Simulation summary

Compound	Symmetry	Case	Theory	Result	measured
Ni5Si3	Amm2	-	r2SCAN, from the Fermi surface	average plasma frequency ωp 4.34 eV	-
Mg2Hf2Te4IBr3	P3m1	-	r2SCAN+D4	volumetric mass density 5.79 g/cm3; E_compound − E_competing phases 16 meV per atom; density of states at the Fermi level 0.08 per eV per atom	-
CaPt2O4	P4_2/mmc	-	r2SCAN	bulk modulus B0 93 GPa	-
In3O	P-3m1	-	r2SCAN	relative spread of the superconducting gap over the Fermi surface (r2SCAN, with any SOC correction) 92 %; clean-limit London penetration depth (r2SCAN, with any spin-orbit correction) 41 nm; ξ0 (clean limit, r2SCAN + any SOC correction) 286 nm; λ⟨ω²⟩ (r2SCAN, with any SOC correction) 92 meV²; Allen-Dynes logarithmic average frequency ωln (r2SCAN, any SOC correction included) 6.4 meV	-
TiW3	R-3m	-	r2SCAN, with independent particles	imaginary part of the film's refractive index at 365 nm 2.87; n_film(365 nm) 3.08	-
IrTe3	P2_1/c	(11-1) surface plane	r2SCAN+rVV10	surface energy γ 0.7 J m-2	-
ZnTeO3 (zinc tellurite)	Pbca	temperature: 300	r2SCAN+rVV10	maximum directional lattice thermal conductivity at 300 K from the Boltzmann transport equation with r2SCAN 2.41 W/mK; isotopically pure average lattice thermal conductivity at 300 K (r2SCAN, BTE) 1.97 W/mK; four-phonon scattering fraction for heat-carrying modes at 300 K from the Boltzmann transport equation with r2SCAN 10.6 %; r2SCAN BTE mean free path Λ50 at 50% thermal conductivity accumulation at 300 K 17.5 nm; lattice thermal conductivity along the a axis at 300 K from the Boltzmann transport equation with r2SCAN 1.36 W/mK; lattice thermal conductivity along the b axis at 300 K (BTE, r2SCAN) 2.41 W/mK	-
Ba2Ge	P-62m	-	r2SCAN	bulk modulus B0 25 GPa	-
ordered Hf0.5Ti2.5N2	C2/m	-	r2SCAN	volumetric mass density 6.68 g/cm3; E_compound − E_competing phases 78 meV per atom; cohesive energy 6.49 eV atom⁻¹; density of states at the Fermi level 0.51 per eV per atom	-
Rb3TlNd4Te8	R-3m	-	r2SCAN+rVV10	bulk modulus B0 31 GPa	-
TlBi2	P6/mmm	-	linear response in PBEsol	electron-phonon coupling constant λ 1.15	electron–phonon coupling constant 1.6
Mg5Te4S	I-4m2	temperature: 300	Boltzmann equation in the hybrid HSE06	mean phonon thermal conductivity at 300 K from Boltzmann transport with the HSE06 hybrid functional 8.13 W/mK; HSE06 Boltzmann-transport lattice thermal conductivity κl along the poorest-conducting direction at 300 K 6.15 W/mK; ratio of maximum to minimum directional lattice thermal conductivity at 300 K from the Boltzmann transport equation with HSE06 1.48; mean ratio of phonon linewidth to phonon frequency at 300 K from the Boltzmann equation with HSE06 force constants 0.90 %	-